First-principles data

r2SCAN meta-GGA gives tetragonal CoNi₂Ga (#123) ((001) plane strained biaxially by -3%) an a-axis length of 3.501 Å, a c-axis length of 3.605 Å, a crystal density of 9.248 g/cm^3, a mean nearest-neighbour distance of 2.475 Å, a d_min(Co–first shell) of 2.475 Å and a longest center-to-vertex distance in the Co coordination polyhedron of 2.512 Å.